Simulation summary

At the r2SCAN+rVV10 level, the etch step (*O)3SiBr + HF(g) → (*O)2SiBrF + *OH (HF breaking the Si-O back bond) on hydroxylated (101) face of α-cristobalite (SiO2) bearing 4.9 Q³ silanols per nm² (supercell cross-section 1.63 nm²) shows a new Si-F bond length in the product of 1.59 Å and a new O-H bond length in the product of 0.96 Å.

According to r2SCAN+rVV10, the etch step (*Si)2(*SiH)SiF + HF(g) + H2O(g) → (*Si)(*SiH)SiF2 + *SiH + H2O(g) (HF breaking the Si-Si back bond, with H2O as the proton's relay; biaxially strained by +2%) on dimerized Si(100)-(2×1) with one terminal Si-H bond per dimer atom (supercell cross-section 1.23 nm²) has a new Si-F bond length in the product of 1.60 Å and a new Si-H bond length in the product of 1.49 Å.